When L12 triiron aluminide (Pm-3m) is calculated with r2SCAN meta-GGA, the magnetic moment per atom is 1.80 μ_B/atom. When Fe3Al (Fm-3m) is measured, the saturation moment per atom is 1.3 μB.

We ran r2SCAN meta-GGA on CoFeVO4 (cobalt iron vanadium oxide) (Imma) and found that its magnetic moment per atom is 0.00 μ_B/atom.

When Li4Mn2P2S (P4/nmm) is calculated with r2SCAN meta-GGA, the magnetic moment per atom is 0.00 μ_B/atom.

When CaHgZn (P-6m2) is calculated with r2SCAN meta-GGA, the magnetic moment per atom is 0.00 μ_B/atom.

We ran r²SCAN+rVV10 on Rb4(O2)Br2 (I4/mmm) and found that its magnetic moment per atom is 0.00 μ_B/atom.

We ran r²SCAN+rVV10 on Pd2BeI (P4/nmm) and found that its magnetic moment per atom is 0.00 μ_B/atom.

We ran r²SCAN+rVV10 on Pb2MnI6 (lead manganese iodide) (R-3m) and found that its magnetic moment per atom is 0.56 μ_B/atom.

When K2MnV2O7 (potassium manganese vanadium oxide) (P-42_1m) is calculated with r²SCAN+U (remark: the magnetic order is undecided), the magnetic moment per atom is 0.00 μ_B/atom.

When Cs3TeI (Pnma) is calculated with DFT (PBE), the magnetic moment per atom is 0.00 μ_B/atom.

When Pt2BPS2 (P2_1) is calculated with HSE06 hybrid DFT, the magnetic moment per atom is 0.00 μ_B/atom.

We ran r²SCAN+U+rVV10 on CaCrB2O5 (P-1) and found that its magnetic moment per atom is 0.00 μ_B/atom.

When VOCl (vanadium(III) oxide chloride) (Pmmn) is calculated with r2SCAN meta-GGA, the magnetic moment per atom is 0.00 μ_B/atom.

We ran r2SCAN meta-GGA on AgZn2BS4 (I-4) and found that its magnetic moment per atom is 0.00 μ_B/atom.

We ran r2SCAN meta-GGA on intermetallic CaNi2Be2 (I4/mmm) and found that its magnetic moment per atom is 0.00 μ_B/atom.

When Lu2Hf5Zr2C (lutetium hafnium zirconium carbide) (P-3m1) is calculated with r2SCAN meta-GGA, the magnetic moment per atom is 0.00 μ_B/atom.

When GeCl2 (P42/mnm) is calculated with rev-vdW-DF2, the magnetic moment per atom is 0.00 μ_B/atom.